First-principles data

Crystal & Symmetry & Case & measured & Functional & Remark & Computed E$_{g}$ (direct) [eV] \\
\hline
monoclinic BrClH$_{2}$K$_{4}$ & P2/m & (001) biaxial strain, ε$_{∥}$ = +3%, ε$_{⊥}$ = 0 & - & DD-RSH-CAM & - & 6.574 \\
Na2TlNbO4 & I-42m & -2% biaxial strain in the (001) plane & - & hybrid DFT (HSE06) & - & 4.624 \\
tetragonal As$_{2}$Li$_{2}$MgZn & P$\bar{4}$m2 & - & - & LC-ωPBE & - & 5.760 \\
NaCdAsO4 & I-4 & - & - & r2SCAN0 & - & 5.485 \\
tetragonal AsBiOSr$_{4}$ & I4mm & - & - & DFT (r2SCAN) & - & 1.507 \\
AlBN2 & Cm & +1.5% biaxial strain in the (001) plane & - & DSH & - & 5.498 \\
monoclinic F$_{2}$O$_{3}$Sr$_{4}$ & C2/m & - & - & DD-RSH-CAM & - & 7.090 \\
monoclinic CH$_{5}$NO$_{2}$ & Pc & at 2 GPa & - & r2SCAN+D3(BJ) & - & 4.789 \\
tetragonal ordered Cd$_{0.5}$Hg$_{0.5}$S & P$\bar{4}$m2 & at 8 GPa & - & r2SCANh & - & 1.302 \\
Ba2BiSbO6 & R-3 & on the lattice of Sr2BiSbO6 & - & hybrid DFT (HSE06) & - & 4.205 \\
monoclinic ordered Sc$_{0.5}$Ga$_{0.5}$N & Cm & - & - & DD-r2SCANH & - & 3.384 \\
monoclinic F & P2$_{1}$/c & - & - & MS-PBEl & - & 3.535 \\
Sc2InGaO6 & P-3m1 & at 3 GPa & - & hybrid DFT (HSE06) & - & 3.910 \\
monoclinic Ca$_{2}$F$_{8}$Sn & C2/m & strained +2.25% in shear between [010] and [001] & - & DFT (r2SCAN) & - & 5.702 \\
gamma-CdH$_{2}$O$_{2}$ & - & (001) biaxial strain, ε = +2% & - & evGW@r2SCAN & - & 4.657 \\
ZrGeO4 & Cmmm & +3% biaxial strain in the (001) plane, other dimensions held & - & DD-PBE0 & - & 3.285 \\
tetragonal AsLa$_{2}$NbO$_{8}$ & I$\bar{4}$m2 & (100) biaxial strain, ε = +1% & - & AM05 & - & 4.329 \\
cubic CaIn$_{2}$O$_{4}$ & Fd$\bar{3}$m & (001) biaxial strain, ε = -1.2% & unstrained CaIn2O4 (Pnma): band gap 3.2 eV (powder, approximate, RuO2-loaded photocatalyst) & DD-RSH-CAM & - & 4.995 \\
monoclinic Cd$_{2}$Se$_{3}$TeZn$_{2}$ & Pm & - & - & DFT (r2SCAN) & - & 0.647 \\
rhombohedral ordered Mg$_{0.5}$Hg$_{0.5}$S & R3m & - & - & hybrid DFT (HSE06) & - & 1.586 \\
monoclinic PtS$_{4}$Se$_{2}$Sn$_{2}$ & C2/m & (100) biaxial strain, ε = -0.5% & - & rev-vdW-DF2 & - & 0.816 \\
alpha-Sn & Fd-3m & -3% uniaxial strain along [110] & unstrained Sn (α, Fd-3m): band gap 0.0 eV (300 K) & hybrid DFT (HSE06) & doubtful & 0.382 \\
rhombohedral Br$_{6}$Cu$_{2}$Ti & R$\bar{3}$ & - & - & rVV10+SOC & - & 0.628 \\
triclinic AuGaTe$_{2}$ & P1 & (001) biaxial strain, ε$_{∥}$ = +1%, ε$_{⊥}$ = 0 & - & r2SCAN+D3(BJ)-ATM & - & 0.983 \\